Calculated properties

transition-state theory on rev-vdW-DF2//r²SCAN+rVV10 run on Ru(0001) (clean surface), reaction C5H9O2* + H2 → tBuCOOH + H* at a full inhibitor layer of pivalic acid (bound by tBuCOOH → C5H9O2* + ½ H2; 3.8 per nm²), 1.57 nm² slab cell, gas phase at 10 Pa (remark: r2SCAN+rVV10 missed its lab check on layers' densities and losses; a bond of the adsorbed molecule is much longer than in the gas; the loss may only thin the layer) finished: log10 of the site-normalized net reaction rate in s⁻¹ at 150 °C, with competing channels neglected = 0.7, log10 of the site-normalized net reaction rate in s⁻¹ at 250 °C, with competing channels neglected = 1.2, log10 of the site-normalized net reaction rate in s⁻¹ at 350 °C, with competing channels neglected = 1.4, log10 of the site-normalized net reaction rate in s⁻¹ at 450 °C, with competing channels neglected = 1.6
ωB97M-V//r²SCAN+rVV10 run on amorphous HfO2 film surface with an areal OH density of 6.7/nm², reaction O-H* + HfCp(NMe2)3 → O-Hf(C5H5)(NMe2)2* + HNMe2 (HfCp(NMe2)3 = (cyclopentadienyl)tris(dimethylamido)hafnium) at a full inhibitor layer of 1,2,4-triazole (bound by triazole + OH* → C2H2N3* + H2O; 4.2 per nm²), less one molecule per cell,, simulation cell cross-section 1.19 nm² (remark: not checked against measurements; a surface atom is drawn up, over an unknown barrier; one patch of a glass that a learned potential made) finished: E(adsorbed products) − E(separated reactants) = -1.24 eV, reaction energy between isolated reactants and isolated products = -0.64 eV
transition-state theory on rev-vdW-DF2//r²SCAN+rVV10 run on bare TiN(100), reaction [C4H9S]* + CCTBA → [C4H9S]Co2(CO)5(C6H10)* + CO (CCTBA = dicobalt hexacarbonyl tert-butylacetylene) at a full inhibitor layer of butanethiol (bound by BuSH → C4H9S* + ½ H2; 5.6 per nm²), less one molecule per cell,, 1.78 nm² cell, gas at 10 Pa (remark: not checked against measurements; a structure isn't fully relaxed; from a constrained structure, not a true saddle; its electronic state is in doubt; the final products' energy is unknown; the reference layer relaxed to a lower form; with estimated vibrations) finished: log10 of the site-normalized net reaction rate in s⁻¹ at 150 °C, with competing channels neglected = -53.6, log10 of the site-normalized net reaction rate in s⁻¹ at 250 °C, with competing channels neglected = -43.8, log10 of the site-normalized net reaction rate in s⁻¹ at 350 °C, with competing channels neglected = -37.1
transition-state theory on rev-vdW-DF2//r²SCAN+rVV10 run on amorphous SiO2 film surface with an areal OH density of 4.1/nm², reaction O-H* + Ru(EtCp)2 → O-Ru(EtCp)* + EtCpH (Ru(EtCp)2 = bis(ethylcyclopentadienyl)ruthenium) at a full inhibitor layer of (dimethylamino)dimethyl(3,3,3-trifluoropropyl)silane (bound by SiMe2(C2H4CF3)(NMe2) + H* → SiC5H10F3* + C2H7N; 2.1 per nm²), 1.45 nm² slab cell, gas phase at 10 Pa (remark: not checked against measurements; an unconfirmed saddle; one patch of a glass that a learned potential made; the slab has a lower form; with estimated vibrations) finished: Arrhenius activation energy of the surface reaction starting from the adsorbed state at 250 °C = 2.86 eV, base-10 logarithm of the unimolecular rate constant from the adsorbed state in s⁻¹ at 250 °C = -16.5, common logarithm of the rate coefficient for the reverse process (per second) at 250 °C = 6.3, base-10 logarithm of the reactive sticking coefficient, 250 °C = -29.3
transition-state theory on rev-vdW-DF2//r²SCAN+rVV10 run on bare Cu(111), reaction Ru(EtCp)(dmpd) → C14H19Ru* + H* (by C-H scission; Ru(EtCp)(dmpd) = (2,4-dimethylpentadienyl)(ethylcyclopentadienyl)ruthenium) at a full inhibitor layer of butanethiol (bound by BuSH → C4H9S* + ½ H2; 6.1 per nm²), 1.48 nm² cell, gas at 10 Pa (remark: not checked against measurements; a surface atom is drawn up, over an unknown barrier; from a constrained structure, not a true saddle; includes a rearrangement of the surface; the inhibitors move aside, over an unknown barrier; with estimated vibrations) finished: Arrhenius activation energy of the surface reaction starting from the adsorbed state at 250 °C = 3.92 eV, base-10 logarithm of the unimolecular rate constant from the adsorbed state in s⁻¹ at 250 °C = -23.7, base-10 logarithm of the reactive sticking coefficient, 250 °C = -39.8
transition-state theory on optB88-vdW//r²SCAN+rVV10 run on W(110) (clean surface), reaction MoO2(acac)2 → C10H13MoO6* + H* (by C-H scission; MoO2(acac)2 = bis(acetylacetonato)dioxomolybdenum) at a full inhibitor layer of aniline (bound by aniline → C6H6N* + ½ H2; 2.7 per nm²), less one molecule per cell,, 1.48 nm² slab cell, gas phase at 10 Pa (remark: not checked against measurements; with estimated vibrations) finished: Arrhenius activation energy of the surface reaction starting from the adsorbed state at 250 °C = 1.03 eV, base-10 logarithm of the unimolecular rate constant from the adsorbed state in s⁻¹ at 250 °C = 3.2, common logarithm of the rate coefficient for the reverse process (per second) at 250 °C = 6.1, base-10 logarithm of the reactive sticking coefficient, 250 °C = 0.0